Computed values

cubic perovskite NbO$_3$Sr, isolated Ir solute atom
functional: DFT (r2SCAN)
remark: it replaces O
heat of solution at saturation: 5.48 eV
change of volume: 16.4 Å³ per solute atom

L12 FeNi$_3$ (Pm$\bar{3}$m, No. 221), isolated Al solute atom
functional: DFT (r2SCAN)
remark: it replaces Fe
heat of solution at saturation: 0.07 eV
change of volume: 0.5 Å³ per solute atom

C$_2$OTi$_6$ (P4$_2$/mnm, No. 136), isolated Cu solute atom
functional: DFT (r2SCAN)
remark: it replaces Ti
heat of solution at saturation: 2.70 eV
change of volume: -1.0 Å³ per solute atom

full-Heusler AlCo$_2$Fe, isolated Ge solute atom
functional: DFT (r2SCAN)
remark: it replaces Al
heat of solution at saturation: -0.27 eV
change of volume: 0.9 Å³ per solute atom

Co$_2$Si (Pnma, No. 62), isolated Bi solute atom
functional: DFT (r2SCAN)
remark: it replaces Si
heat of solution at saturation: 3.41 eV
change of volume: 13.5 Å³ per solute atom

hexagonal MoP, isolated S solute atom
functional: DFT (r2SCAN)
remark: it replaces P
heat of solution at saturation: 0.59 eV
change of volume: 0.0 Å³ per solute atom

Nb5Se4 (I4/m), dilute Si solute
functional: DFT (r2SCAN)
remark: it replaces Se
heat of solution at saturation: 1.16 eV
change of volume: -0.9 Å³ per solute atom

B$_{13}$C$_2$ (R$\bar{3}$m, No. 166), isolated Si solute atom
functional: DFT (r2SCAN)
remark: it replaces B
heat of solution at saturation: 0.32 eV
change of volume: 7.6 Å³ per solute atom

AlB2-type B$_2$Ta (P6/mmm, No. 191), isolated Au solute atom
functional: DFT (r2SCAN)
remark: it replaces B
heat of solution at saturation: 3.77 eV
change of volume: 17.6 Å³ per solute atom
strongest binding with a neighbouring vacancy: 0.53 eV

Be$_2$Zr (P6/mmm, No. 191), isolated Si solute atom
functional: DFT (r2SCAN)
remark: it replaces Be
heat of solution at saturation: 0.09 eV
change of volume: 2.2 Å³ per solute atom
strongest binding with a neighbouring vacancy: -0.07 eV

Al$_6$Fe (Cmcm, No. 63), isolated Sn solute atom
functional: DFT (r2SCAN)
remark: it replaces Al
heat of solution at saturation: 1.26 eV
change of volume: 7.7 Å³ per solute atom

L12 GeMn$_3$, isolated Ru solute atom
functional: DFT (r2SCAN)
remark: it replaces Mn
heat of solution at saturation: 0.06 eV
change of volume: 1.9 Å³ per solute atom
solute moment: 0.4 μB

full-Heusler Co$_2$MnSi, isolated Sb solute atom
functional: DFT (r2SCAN)
remark: it replaces Si
heat of solution at saturation: 0.56 eV
change of volume: 9.7 Å³ per solute atom

AuCaMg$_2$ (Cmcm, No. 63), isolated Zn solute atom
functional: DFT (r2SCAN)
remark: it replaces Au
heat of solution at saturation: -0.02 eV
change of volume: -0.9 Å³ per solute atom

HfGe2 (Cmcm), dilute V solute
functional: DFT (r2SCAN)
remark: it replaces Hf
heat of solution at saturation: 1.18 eV
change of volume: -5.0 Å³ per solute atom
solute moment: 1.7 μB

ordered TiGe$_{0.25}$Si$_{1.75}$ (I2$_1$2$_1$2$_1$, No. 24), dilute Si-site B
functional: DFT (r2SCAN)
heat of solution at saturation: 2.56 eV
change of volume: -5.9 Å³ per solute atom

ordered TiGe$_{0.5}$Si$_{0.5}$ (P2$_1$/m, No. 11), isolated Au solute atom
functional: DFT (r2SCAN)
remark: it replaces Ge
heat of solution at saturation: 1.05 eV
change of volume: 5.9 Å³ per solute atom

LaAlGe (I41md), dilute As solute
functional: DFT (r2SCAN)
remark: it replaces Ge
heat of solution at saturation: 1.06 eV
change of volume: 0.3 Å³ per solute atom

fluorite-type CoSi2 (Fm-3m), dilute B solute on Si's site
functional: DFT (r2SCAN)
heat of solution at saturation: 1.85 eV
change of volume: -5.7 Å³ per solute atom

FeAl (P4/mmm), dilute Sn solute
functional: DFT (r2SCAN)
remark: it replaces Al
heat of solution at saturation: 1.15 eV
change of volume: 9.1 Å³ per solute atom

MnGa4 (Im-3m), dilute Si solute
functional: DFT (r2SCAN)
remark: it replaces Ga
heat of solution at saturation: 0.47 eV
change of volume: -2.8 Å³ per solute atom

La9Ru4In5 (I4/mmm), dilute Mn solute
functional: DFT (r2SCAN)
remark: it replaces In
heat of solution at saturation: 0.73 eV
change of volume: -3.8 Å³ per solute atom
solute moment: 4.1 μB

hexagonal Si$_3$Ti$_5$, isolated As solute atom
functional: DFT (r2SCAN)
remark: it replaces Si
heat of solution at saturation: -0.04 eV
change of volume: 0.7 Å³ per solute atom

As$_3$Ba (C2/m, No. 12), isolated Cr solute atom
functional: r²SCAN+rVV10
remark: it replaces As
heat of solution at saturation: 1.67 eV
change of volume: 2.6 Å³ per solute atom
solute moment: 3.4 μB

B$_6$Ga$_3$Ni$_{20}$ (Fm$\bar{3}$m, No. 225), isolated Al solute atom
functional: DFT (r2SCAN)
remark: it replaces Ga
heat of solution at saturation: -0.11 eV
change of volume: -0.6 Å³ per solute atom

In$_2$PdSr (Cmcm, No. 63), isolated Sc solute atom
functional: DFT (r2SCAN)
remark: it replaces Sr
heat of solution at saturation: 0.63 eV
change of volume: -14.6 Å³ per solute atom

Ti2CN (P4/mmm), dilute Cu solute
functional: DFT (r2SCAN)
remark: it replaces C
heat of solution at saturation: 2.97 eV
change of volume: 8.8 Å³ per solute atom

Nb$_3$Si$_2$ (P4/mbm, No. 127), isolated P solute atom
functional: DFT (r2SCAN)
remark: it replaces Si
heat of solution at saturation: 0.68 eV
change of volume: -1.7 Å³ per solute atom

Ba2In (Pnma), dilute Si solute
functional: DFT (r2SCAN)
remark: it replaces In
heat of solution at saturation: 0.16 eV
change of volume: -10.3 Å³ per solute atom

β-Al$_{12}$Mg$_{17}$, isolated Mn solute atom
functional: DFT (r2SCAN)
remark: it replaces Al
heat of solution at saturation: 0.96 eV
change of volume: -3.1 Å³ per solute atom
solute moment: 3.7 μB

Al$_3$N$_4$Ti (Pm$\bar{3}$m, No. 221), isolated Se solute atom
functional: DFT (r2SCAN)
remark: it replaces N
heat of solution at saturation: 5.86 eV
change of volume: 16.5 Å³ per solute atom

Sc2RuAl3 (P63/mmc), dilute Cu solute
functional: DFT (r2SCAN)
remark: it replaces Ru
heat of solution at saturation: -0.08 eV
change of volume: -0.9 Å³ per solute atom